Relaxed structures from a DFT study of amorphous Ti45Al30N25; melt-quenched

They can include metastable forms, forms that only their symmetry keeps from distorting, and reference structures, such as a clean host or a free molecule. Many lattices were held, and may come from another functional. Learned potentials proposed many of the starting structures, and made any amorphous part.

A cell of the glass (42 Al, 35 N and 63 Ti atoms), relaxed in PBEsol with its volume free:
140
Lattice="12.3821 0 0 0 12.3821 0 0 0 12.3821" pbc="T T T"
Al 4.568 4.412 0.103
Ti 9.538 5.451 0.122
Ti 12.103 4.72 0.175
Ti 6.468 7.066 0.287
N 8.783 3.61 0.447
Ti 10.91 7.905 0.416
Ti 4.259 8.971 0.694
N 11.731 2.814 0.834
Ti 8.437 1.622 0.935
Ti 11.227 0.885 1.027
Ti 3.514 1.857 1.079
Ti 2.251 4.41 1.142
N 2.672 7.929 1.13
N 5.387 10.556 1.075
Al 11.565 10.567 1.051
Ti 6.907 11.787 1.065
Ti 1.762 11.862 1.115
N 5.301 3.032 1.248
Ti 7.025 4.254 1.327
N 12.322 8.786 1.542
Ti 0.989 7.035 1.554
Al 8.668 9.51 1.628
N 5.456 7.633 1.875
Al 8.669 6.905 2.036
Ti 10.088 3.37 2.052
Ti 6.006 1.608 2.433
Al 11.08 5.805 2.4
Al 4.482 11.765 2.395
N 9.731 1.434 2.468
Ti 0.644 2.742 2.513
N 2.634 2.929 2.616
Ti 3.733 6.905 2.629
Ti 9.385 11.874 2.632
Ti 6.004 9.386 2.694
Ti 4.37 3.861 3.033
Al 0.846 9.809 2.956
Al 0.081 0.078 3.346
Ti 6.319 6.334 3.297
Al 2.625 1.058 3.418
Al 1.296 5.373 3.626
Al 3.417 9.716 3.668
Al 7.501 3.361 3.788
Al 6.973 11.804 3.832
Al 10.674 9.747 3.88
Al 8.2 8.431 4.028
N 4.685 5.517 4.151
Ti 9.126 5.279 4.286
Al 1.739 7.837 4.365
Ti 10.133 1.512 4.458
Al 11.569 3.926 4.511
Al 11.41 7.135 4.564
Al 5.258 8.311 5.056
Al 5.846 1.853 5.175
Ti 4.795 11.439 5.393
Al 9.037 11.658 5.502
Al 3.579 6.189 5.648
Ti 1.949 11.384 5.56
Ti 0.402 1.569 5.716
Al 11.583 11.628 5.678
Al 3.188 1.631 5.801
N 10.12 4.355 5.758
Ti 5.834 4.597 5.787
Al 1.741 3.952 5.88
Al 7.528 6.748 5.94
N 8.831 1.176 6.058
Al 9.776 8.686 6.131
Ti 0.166 9.15 6.124
Ti 7.21 9.739 6.244
Ti 8.629 3.15 6.362
Ti 0.856 6.431 6.456
Ti 2.98 8.878 6.677
N 6.204 11.284 6.706
N 1.78 0.594 6.772
N 3.521 10.771 6.797
Ti 9.985 5.988 6.906
Ti 11.487 3.671 7.193
Ti 7.289 0.389 7.313
Ti 10.354 0.995 7.462
Ti 5.452 7.367 7.552
N 1.181 8.111 7.59
Al 4.678 2.195 7.71
N 11.757 5.669 7.775
N 12.141 1.876 7.881
Al 10.913 10.385 7.941
Al 3.901 4.897 8.044
Ti 5.097 10.246 8.045
Ti 3.148 12.273 8.019
Ti 1.788 2.333 8.103
N 6.701 8.98 8.065
Ti 0.434 12.343 8.24
Ti 7.591 5.485 8.31
Ti 11.482 7.654 8.3
Al 7.014 2.918 8.381
Ti 8.553 8.417 8.44
N 4.085 8.489 8.549
Al 0.969 5.029 8.647
N 9.426 6.677 8.841
Ti 2.56 7.216 8.861
Al 9.463 3.157 9.03
Ti 0.919 9.403 9.168
Al 8.942 11.253 9.199
N 7.245 12.235 9.294
N 1.924 0.768 9.402
Al 5.356 0.244 9.535
Ti 10.686 5.365 9.736
Al 12.139 2.89 9.776
N 12.275 11.016 9.761
Al 5.177 3.405 9.972
Ti 6.164 8.564 9.985
N 5.216 10.6 10.15
Ti 8.335 1.106 10.427
Ti 5.357 5.987 10.357
Ti 3.559 9.379 10.385
Al 8.237 6.644 10.475
Ti 3.277 1.701 10.566
N 1.947 8.17 10.567
Ti 11.224 0.138 10.661
Ti 2.419 4.492 10.687
Al 11.074 9.674 10.681
Ti 1.617 11.78 10.811
Ti 0.384 6.935 10.935
Al 6.934 11.062 10.887
Ti 7.684 4.028 11.034
N 4.845 7.813 11.415
Al 8.419 8.962 11.416
N 10.994 6.299 11.51
Ti 10.308 2.842 11.656
Ti 3.036 6.878 11.807
N 9.778 0.945 11.907
Al 5.986 1.722 12.045
N 2.853 3.146 12.046
Ti 4.378 11.655 11.952
N 2.716 0.6 12.098
Ti 0.973 2.05 12.088
N 6.253 5.175 12.061
N 2.839 10.44 12.082
N 0.247 0.111 12.151
N 1.419 5.723 12.198
Ti 9.32 11.376 12.184
Ti 1.433 9.128 12.368

A cell of the glass (42 Al, 35 N and 63 Ti atoms), relaxed in PBEsol with its volume free:
140
Lattice="12.3584 0 0 0 12.3584 0 0 0 12.3584" pbc="T T T"
Ti 1.791 8.984 0.04
Ti 10.939 8.862 0.065
Ti 4.517 4.624 0.249
Ti 7.566 9.338 0.333
Ti 0.5 3.824 0.362
Al 10.807 11.498 0.487
Ti 2.785 2.228 0.649
Al 7.964 12.032 0.628
N 8.868 1.563 0.724
Al 8.968 7.179 0.742
Ti 4.648 9.886 0.905
Ti 5.175 0.412 1.134
Ti 10.135 3.12 1.119
Ti 6.067 7.083 1.145
Ti 7.296 2.31 1.504
Al 3.372 7.257 1.543
Al 2.69 12.055 1.525
Ti 0.001 1.306 1.643
Al 8.051 4.918 1.84
Ti 0.496 7.186 1.763
N 1.301 2.832 1.994
Ti 2.306 4.72 1.996
Al 0.009 9.957 2.106
Al 9.398 9.989 2.08
Al 10.753 5.558 2.443
Ti 9.509 0.753 2.522
Al 4.672 2.988 2.469
Al 2.567 9.467 2.736
N 10.923 2.214 2.807
Ti 7.001 10.762 2.866
N 6.206 6.835 3.121
Al 7.727 7.972 3.125
N 8.005 1.824 3.421
Ti 12.313 3.57 3.397
Ti 4.631 5.572 3.45
Al 10.739 8.137 3.397
Al 4.346 11.414 3.385
Ti 2.445 1.898 3.493
N 8.976 11.313 3.499
Al 1.196 11.795 3.624
Al 6.12 0.869 3.759
Ti 9.502 3.382 3.869
Al 2.268 7 3.914
Ti 4.974 8.496 3.853
Ti 6.837 3.355 3.963
Ti 10.929 11.044 4.153
N 10.921 4.821 4.421
N 6.77 9.365 4.356
N 8.089 4.721 4.519
Al 11.241 1.297 4.648
Al 2.332 4.472 4.602
Ti 0.714 9.25 4.714
Ti 8.552 0.413 4.935
Ti 12.193 6.265 4.938
Ti 8.619 9.825 4.916
Ti 6.576 5.982 5.033
Ti 9.356 6.092 5.239
N 4.884 7.055 5.388
N 2.912 2.288 5.489
Ti 6.231 11.131 5.54
Ti 4.672 3.439 5.647
Ti 2.978 10.662 5.6
Al 0.954 2.505 5.778
Ti 4.034 0.673 5.934
N 4.708 9.723 5.923
N 11.825 10.537 5.921
Al 10.932 8.641 5.987
Al 0.682 12.2 6.093
Ti 6.284 8.425 6.219
N 1.83 9.162 6.274
N 8.187 11.263 6.289
Ti 7.961 3.879 6.44
Ti 11.095 4.176 6.391
Ti 3.52 8.192 6.374
Al 6.53 1.566 6.532
N 6.349 4.906 6.794
Ti 10.135 11.275 6.784
Al 9.744 1.847 6.993
N 12.296 5.697 7.016
N 9.366 5.194 7.128
Ti 4.622 5.929 7.076
Al 8.701 8.141 7.052
N 5.646 12.234 7.14
Ti 1.872 4.967 7.174
Ti 0.966 7.493 7.183
N 3.936 4.081 7.419
N 2.762 6.664 7.351
Ti 0.546 10.045 7.608
Ti 2.861 2.521 7.731
Al 10.667 6.556 7.83
Ti 4.706 10.572 7.796
Ti 7.51 11.858 8.116
Ti 7.456 6.05 8.157
Al 5.705 3.677 8.275
Al 0.026 2.537 8.372
Ti 2.39 12.303 8.371
Al 10.39 9.385 8.605
Ti 5.004 0.811 8.794
N 1.551 3.808 8.784
Al 5.237 7.944 8.773
N 1.42 8.619 8.836
Al 10.216 0.349 9.014
Ti 9.454 4.305 8.955
Al 7.424 9.246 8.986
Ti 7.769 2.036 9.114
N 0.952 11.304 9.075
Ti 0.165 5.234 9.293
Ti 2.64 7.163 9.286
N 3.2 1.586 9.491
N 3.896 11.347 9.459
Ti 2.312 10.026 9.879
N 8.477 0.366 9.976
Al 4.627 5.593 9.998
N 8.245 5.7 10.099
Ti 0.014 8.089 10.168
Ti 11.816 10.943 10.229
Ti 9.523 7.395 10.255
Ti 2.401 3.221 10.465
N 10.603 9.242 10.492
Ti 5.306 10.254 10.553
Al 11.146 3.463 10.744
Ti 6.801 4.391 10.664
Ti 9.017 10.773 10.663
Al 6.649 0.126 10.871
Ti 6.944 7.23 10.877
Ti 3.512 0.209 11.084
Al 0.451 1.338 11.065
Al 5.282 2.327 11.436
Al 4.089 7.924 11.405
Ti 9.844 1.146 11.495
Al 9.136 4.933 11.663
N 5.81 5.846 11.719
Al 1.809 6.052 11.706
Al 11.469 6.088 11.925
N 5.796 8.695 12.018
N 5.061 11.507 12.022
N 11.515 2.273 12.237
N 0.255 7.709 12.152
Al 1.006 11.467 12.199
N 2.515 4.228 12.342

A cell of the glass (42 Al, 35 N and 63 Ti atoms), relaxed in PBEsol with its volume free:
140
Lattice="12.3377 0 0 0 12.3377 0 0 0 12.3377" pbc="T T T"
Ti 11.884 3.215 0.105
Ti 7.422 8.46 0.098
Al 5.632 1.335 0.193
Ti 3.47 11.442 0.316
Ti 10.812 12.13 0.37
N 1.416 2.72 0.51
Ti 1.031 0.608 0.586
Ti 9.816 4.98 0.601
Al 7.158 5.694 0.569
Al 10.166 7.645 0.681
N 2.584 9.546 0.747
N 6.001 7.228 0.863
Al 8.444 10.866 0.985
N 12.182 7.943 1.108
Al 9.621 2.217 1.168
Ti 3.257 2.256 1.23
N 3.954 4.096 1.165
N 0.08 11.151 1.195
N 11.839 4.929 1.292
Ti 4.394 6.032 1.269
Ti 4.63 8.948 1.251
Ti 1.65 4.625 1.372
N 5.026 10.994 1.461
Ti 1.939 7.677 1.592
N 2.65 0.173 1.727
Ti 7.539 0.796 2.2
Ti 11.561 9.595 2.229
Ti 1.729 10.698 2.225
Al 11.736 1.478 2.501
Al 7.914 3.724 2.454
N 2.773 5.986 2.484
Ti 11.733 6.559 2.658
Ti 4.537 0.264 2.756
Ti 6.523 7.471 2.811
Al 8.866 9.01 2.752
Ti 6.334 10.472 2.809
Ti 10.83 4.073 2.888
Ti 8.942 6.335 2.924
N 5.241 5.906 3.049
Al 9.899 11.786 2.995
N 3.713 2.222 3.179
Ti 3.951 4.27 3.25
N 5.185 8.863 3.283
Ti 2.12 0.93 3.472
N 6.414 0.204 3.738
Ti 3.886 7.351 3.689
Al 9.479 1.828 3.979
Al 0.839 3.263 3.982
Ti 1.698 5.663 4.08
N 10.237 5.72 4.182
Al 1.014 8.495 4.173
Ti 6.471 5.145 4.351
N 7.539 6.79 4.463
Ti 6.714 2.293 4.621
Ti 12.156 11.993 4.647
N 0.713 1.471 4.721
Al 7.78 11.405 4.745
N 3.489 0.337 4.791
N 0.193 6.638 4.75
Al 10.459 9.985 4.794
N 2.515 3.989 4.901
Al 2.829 10.83 4.925
N 5.091 3.907 5.005
Ti 3.862 2.409 5.286
Ti 10.861 7.505 5.266
Ti 5.439 9.162 5.29
Ti 8.185 8.436 5.351
Ti 5.292 12.238 5.403
N 7.664 3.949 5.483
Ti 11.463 4.842 5.509
N 4.563 7.295 5.548
Al 11.55 2.071 5.782
Ti 8.688 5.727 5.765
Ti 3.728 5.4 6.018
Al 3 8.271 6.225
Ti 9.696 12.316 6.179
Ti 1.924 0.869 6.29
N 5.659 1.695 6.279
Ti 9.14 3.045 6.345
N 11.243 11.001 6.321
Ti 0.632 10.029 6.477
Ti 1.031 6.496 6.627
Ti 1.507 3.699 6.707
N 9.43 7.485 6.721
Ti 6.115 3.671 6.899
N 6.745 8.646 6.883
Al 7.293 0.913 7.135
Ti 5.741 6.931 7.069
N 0.417 1.972 7.348
N 2.982 2.297 7.316
Ti 7.491 10.41 7.309
N 12.218 4.941 7.383
Ti 10.153 9.522 7.434
Al 4.705 10.835 7.48
N 4.887 5.178 7.654
N 2.375 5.311 7.678
Ti 11.843 0.113 7.753
Ti 10.594 6.173 7.871
Ti 4.652 1.361 8.045
Al 8.054 7.574 8.046
Al 12.315 8.193 8.115
Al 2.064 11.503 8.145
Ti 11.457 3.292 8.204
Al 9.49 1.534 8.414
Ti 3.563 3.855 8.579
Al 2.82 9.178 8.634
Al 8.704 4.276 8.711
Ti 3.609 6.594 8.746
Ti 1.69 1.763 8.908
N 5.402 3.062 9.01
Ti 0.935 5.301 9.171
N 5.684 7.067 9.17
Ti 6.112 5.045 9.272
Ti 5.648 9.032 9.388
Al 6.652 11.826 9.416
Ti 7.023 2.222 9.649
Al 11.907 10.352 9.614
Ti 9.461 11.735 9.721
Al 8.296 9.39 9.822
Al 4.159 11.361 9.992
Al 10.95 7.627 10.259
Al 1.311 7.772 10.263
Al 11.745 0.977 10.416
Al 10.834 4.937 10.412
Al 8.423 6.313 10.592
Al 1.604 11.69 10.653
Al 9.652 2.573 10.844
Al 3.612 1.439 10.85
Al 1.902 3.47 11.046
Ti 5.413 6.965 11.168
Al 2.823 6.032 11.341
Ti 3.398 9.005 11.272
N 5.513 8.966 11.476
Al 10.071 9.836 11.602
Ti 4.757 4.002 11.689
Al 8.081 0.586 11.762
Ti 6.054 10.823 11.999
Al 7.432 3.28 12.09
Ti 0.097 6.298 12.238
Ti 0.581 9.557 12.225

A cell of the glass (42 Al, 35 N and 63 Ti atoms), relaxed in PBEsol with its volume free:
140
Lattice="12.3378 0 0 0 12.3378 0 0 0 12.3378" pbc="T T T"
Ti 11.892 3.243 0.066
Ti 7.395 8.491 0.125
Ti 3.44 11.425 0.303
Al 5.855 1.715 0.352
Ti 10.79 12.151 0.377
N 1.408 2.717 0.494
Ti 1.018 0.605 0.579
Ti 9.807 5.004 0.599
Al 10.131 7.656 0.696
N 2.571 9.545 0.743
Al 7.198 5.79 0.786
N 5.973 7.272 0.912
Al 8.434 10.866 0.988
Al 9.612 2.246 1.123
N 12.157 7.954 1.107
Ti 3.254 2.271 1.21
N 3.932 4.127 1.181
N 0.064 11.159 1.193
N 11.836 4.937 1.289
Ti 4.37 6.066 1.299
Ti 4.62 8.958 1.254
Ti 1.643 4.634 1.361
N 5.008 11.026 1.439
Ti 1.913 7.692 1.597
N 2.656 0.185 1.709
Ti 11.543 9.603 2.218
Ti 1.714 10.702 2.221
Ti 7.606 0.739 2.25
Al 7.833 3.642 2.319
Al 11.729 1.488 2.488
N 2.737 6 2.497
Ti 4.571 0.328 2.713
Ti 11.706 6.565 2.66
Al 8.841 9.01 2.786
Ti 6.3 10.483 2.8
Ti 10.83 4.076 2.879
Ti 6.488 7.502 2.886
Ti 8.924 6.323 2.957
Al 9.914 11.77 3.025
N 5.191 5.947 3.103
N 3.703 2.233 3.161
Ti 3.924 4.282 3.255
N 5.13 8.901 3.301
Ti 2.122 0.93 3.457
N 6.424 0.164 3.736
Ti 3.835 7.383 3.709
Al 9.513 1.838 3.983
Al 0.821 3.25 4.003
Ti 1.668 5.652 4.088
N 10.211 5.682 4.208
Al 0.978 8.497 4.177
Ti 6.508 5.081 4.269
N 7.492 6.76 4.52
Ti 6.738 2.251 4.582
Ti 12.161 11.979 4.643
N 0.716 1.454 4.73
N 3.491 0.323 4.757
N 0.17 6.624 4.769
Al 10.467 9.949 4.8
Al 7.768 11.307 4.751
N 2.504 3.982 4.908
Al 2.819 10.817 4.939
N 5.096 3.904 4.972
Ti 3.873 2.399 5.261
Ti 10.832 7.466 5.283
Ti 5.429 9.164 5.309
N 7.678 3.911 5.443
Ti 8.169 8.41 5.386
Ti 5.284 12.207 5.374
Ti 11.44 4.813 5.537
N 4.532 7.313 5.566
Al 11.556 2.047 5.824
Ti 8.636 5.707 5.821
Ti 3.711 5.399 6.011
Ti 9.696 12.288 6.132
N 5.674 1.671 6.231
Al 2.974 8.262 6.249
Ti 1.934 0.852 6.284
N 11.238 10.983 6.321
Ti 9.128 3.031 6.365
Ti 0.624 10.012 6.473
Ti 1.017 6.468 6.648
Ti 1.506 3.674 6.722
N 9.421 7.466 6.759
Ti 6.129 3.652 6.853
N 6.731 8.64 6.923
Ti 5.769 6.904 7.034
Al 7.308 0.887 7.085
N 3.002 2.27 7.297
Ti 7.498 10.392 7.329
N 0.435 1.945 7.378
N 12.218 4.912 7.415
Ti 10.149 9.497 7.445
Al 4.706 10.817 7.466
N 4.896 5.165 7.622
N 2.383 5.29 7.69
Ti 11.859 0.08 7.754
Ti 10.598 6.158 7.891
Ti 4.68 1.33 7.995
Al 8.047 7.558 8.094
Al 12.318 8.189 8.121
Al 2.069 11.465 8.124
Ti 11.481 3.266 8.283
Al 9.516 1.475 8.364
Ti 3.601 3.825 8.537
Al 2.827 9.146 8.647
Al 8.722 4.272 8.729
Ti 3.635 6.562 8.757
Ti 1.754 1.707 8.914
N 5.449 3.027 8.9
Ti 6.126 5.013 9.243
Ti 0.959 5.266 9.197
N 5.716 7.038 9.165
Ti 5.642 9.007 9.362
Al 6.644 11.813 9.403
Ti 7.043 2.182 9.593
Al 11.892 10.349 9.625
Al 8.286 9.415 9.836
Ti 9.457 11.756 9.777
Al 4.133 11.354 9.965
Al 10.923 7.665 10.258
Al 1.298 7.765 10.268
Al 11.799 0.943 10.419
Al 10.807 4.954 10.421
Al 1.602 11.664 10.642
Al 8.388 6.371 10.672
Al 9.709 2.485 10.804
Al 3.839 1.452 10.863
Al 1.964 3.417 11.046
Ti 5.465 6.955 11.188
Ti 3.402 8.993 11.274
Al 2.813 6.056 11.366
N 5.514 8.984 11.478
Al 7.527 3.819 11.562
Al 10.065 9.843 11.624
Ti 4.718 4.077 11.711
Al 8.071 0.645 11.808
Ti 6.029 10.874 11.987
Ti 0.066 6.32 12.241
Ti 0.571 9.564 12.221
